Q: What does r²SCAN give for the Y2SrS3(11-20) surface (P-3m1) (4.0 Å film)?
A: The E_vac − E_F is 2.22 eV.